First-principles data

According to SevenNet-0 (machine-learned potential), In<sub>2</sub>AgAu<sub>5</sub>O<sub>4</sub> (space group No. 6) has an E<sub>f</sub> of -0.30 eV/atom.

At the PET-OMat-S+D3(BJ) (machine-learned potential) level, In<sub>4</sub>AsPSb<sub>2</sub> (space group No. 6) shows an E<sub>f</sub> of -0.09 eV/atom.

At the GGA-PBEsol level, NaLiSr<sub>6</sub>Ir<sub>2</sub>O<sub>12</sub> (space group No. 155) shows an E<sub>f</sub> of -2.20 eV/atom.

Experimentally, MoSi2 (I4/mmm) has a formation enthalpy of -31.48 kcal/mol (298 K). At the rVV10 level, tetragonal MoSi<sub>2</sub> (remark: doubtful: it includes the strain energy of another functional's geometry) shows an E<sub>f</sub> of -0.33 eV/atom.

At the r²SCAN level, ordered Ga<sub>0.5</sub>Al<sub>0.5</sub>As (space group No. 8) (remark: doubtful: it includes the strain energy of another functional's geometry) shows an E<sub>f</sub> of -0.54 eV/atom.

At the vdW-DF-cx level, a 2D slab of SnGeSb<sub>4</sub>Se<sub>8</sub> (space group No. 8) (layer count 1) (remark: doubtful: it includes the strain energy of another functional's geometry) shows an E<sub>f</sub> of -0.25 eV/atom.

According to PET-OMAD-S (machine-learned potential), Mg<sub>2</sub>Be<sub>4</sub>PN<sub>3</sub> (space group No. 8) has an E<sub>f</sub> of -0.81 eV/atom.

At the PET-OMat-S+D3(BJ) (machine-learned potential) level, Sn<sub>2</sub>GeN<sub>4</sub> (space group No. 11) shows an E<sub>f</sub> of 0.07 eV/atom.

At the PET-OMat-S (machine-learned potential) level, a 2D slab of AlIn<sub>7</sub>Ga<sub>4</sub>Te<sub>2</sub>Se<sub>10</sub> shows an E<sub>f</sub> of -0.51 eV/atom.

At the r2SCAN+D3(BJ)-ATM level, ordered Na<sub>0.75</sub>Li<sub>0.25</sub>H (space group No. 221) shows an E<sub>f</sub> of -0.32 eV/atom.

According to GGA-PBEsol, YCI (space group No. 12) (remark: doubtful: it includes the strain energy of another functional's geometry) has an E<sub>f</sub> of -1.01 eV/atom.

According to AM05, Zr2BC (space group R-3m) has an E<sub>f</sub> of -0.71 eV/atom.